{"formula": "CuIn5Te8", "sg": "C2", "case": "gap: HSE06, wavelength: 589, thickness: 500", "xc": "an independent-particle absorption spectrum (r²SCAN, shifted to HSE06's gap)", "theoretical offset of the absorption edge above Eg [eV]": 0.56, "optical constant n at 589 nm": 3.83, "birefringence at 589 nm": 0.084}
{"formula": "Hf2IrN2", "sg": "I4/mmm", "case": "(110) surface", "xc": "r2SCAN", "surface energy σ [J/m^2]": 1.72}
{"formula": "Ba5Zn6", "sg": "Cmmm", "xc": "r²SCAN+rVV10", "bulk elastic modulus [GPa]": 24}
{"formula": "Ba2GeN", "sg": "Pnma", "xc": "r²SCAN+rVV10", "rigidity modulus [GPa]": 22, "E-modulus [GPa]": 55}
{"formula": "Ba8BiCr7F40", "sg": "P1", "xc": "r²SCAN+U", "theoretical band gap including spin-orbit coupling [eV]": 3.80}
{"formula": "Sr2InRuO6", "sg": "C2/m", "xc": "HSE06", "theoretical band gap [eV]": 2.59}
{"formula": "BaCu2Te2(210) slab", "sg": "Pnma", "xc": "r²SCAN+rVV10", "remark": "may be polar", "surface energy σ [J/m^2]": 0.57}
{"formula": "HgInGaO4", "sg": "Imma", "xc": "r2SCAN", "ρ_calc [g/cm^3]": 8.27, "decomposition energy ΔEd (compound minus competing phases) [meV per atom]": 45, "cohesive energy per atom [eV/atom]": 3.92}
{"formula": "CaY2S4(001) slab", "sg": "Pnma", "xc": "r2SCAN", "surface energy σ [J/m^2]": 0.67}
{"formula": "SmCuIn", "sg": "P-62m", "xc": "r2SCAN", "Wulff shape elongation": 1, "flatness of the minimum-surface-energy crystal shape": 1.045, "Wulff area fraction of the main facet family [%]": 51, "Wulff-averaged surface energy [J/m^2]": 1.18, "energy of formation for a particle 5 nanometres in size [eV/atom]": -0.288, "Wulff shape sphericity Ψ": 0.96}
{"formula": "PrPt5(11-21) slab", "sg": "P6/mmm", "xc": "r2SCAN", "surface energy σ [J/m^2]": 1.70}
{"formula": "Fe3TiO6", "sg": "P1", "xc": "r²SCAN+U", "atomic volume [A^3/atom]": 10.4}
{"formula": "quadruple perovskite CaCu3V4O12(110) slab", "xc": "r2SCAN", "surface energy σ [J/m^2]": 1.10}
{"formula": "Na3SnF7", "sg": "Cm", "xc": "r²SCAN+rVV10", "rigidity modulus [GPa]": 15, "E-modulus [GPa]": 40}
{"formula": "YMgO", "sg": "Cmce", "xc": "r2SCAN", "atomic volume [A^3/atom]": 21.0}
{"formula": "O3-NaScO2", "sg": "R-3m", "xc": "r2SCAN", "formation enthalpy [eV/atom]": -3.10}
{"formula": "Cs2CaH4", "sg": "I4/mmm", "xc": "r2SCAN", "bulk elastic modulus [GPa]": 16}
{"formula": "ordered Ge0.125Si0.875V2O7", "sg": "R-3", "xc": "r2SCAN", "formation enthalpy [eV/atom]": -2.54}
{"formula": "Sn15SiS32", "sg": "R-3m", "xc": "r²SCANh", "theoretical band gap [eV]": 2.03}
{"formula": "Co10GaB3", "sg": "Fm-3m", "case": "interstitial N", "xc": "r2SCAN", "binding energy of an extra nitrogen atom to the host lattice [eV]": -0.95, "lattice volume expansion due to a single nitrogen interstitial [Å³]": 7.0, "Δμ_tot of the cell upon incorporation of a single N atom [Bohr magnetons]": 0.91}
{"formula": "YMoO3(100) slab", "sg": "Pnma", "xc": "r2SCAN", "remark": "about 0.5 eV less on a face of like energy", "electron affinity Eea calculated with a semilocal XC functional [eV]": 2.18, "E_vac − E_VBM (semilocal DFT) [eV]": 3.68}
{"formula": "Fe2Co5Si(201) slab", "sg": "Pbam", "xc": "r2SCAN", "surface energy σ [J/m^2]": 2.40}
{"formula": "In2SiF6", "sg": "Fm-3m", "xc": "PBE0", "theoretical band gap [eV]": 5.60}
{"formula": "K3AsSe4", "sg": "Pnma", "xc": "r2SCAN", "formation enthalpy [eV/atom]": -0.98}